Computed values

a-SiO₂ terminated by OH at an areal density of 4.1 nm⁻², band of the O-H stretch of weakly hydrogen-bonded OH bonded to Si (one mode per cell) at the reacting site after the step O-H* + SiHCl3 → O-SiHCl2* + HCl, slab model with a cell area of 1.5 nm² by r2SCAN+rVV10 (remark: such values missed their lab check in r2SCAN+rVV10; one small patch, and a learned potential made the glass; the product may have lower forms) -> harmonic frequency ω 3700 cm^-1, harmonic vibrational frequency upon H-to-D isotopic substitution 2696 cm^-1
clean, 2×1-reconstructed (001) face of silicon, band of the symmetric Si-H stretch of SiH3 bonded to Sn (one mode per cell) at the reacting site after the step SiH4(g) → SiH3* + H* (at the two atoms of one dimer (bare Si and bare Sn)), slab model with a cell area of 2.4 nm² by PBEsol (remark: the product may have lower forms) -> harmonic frequency ω 2135 cm^-1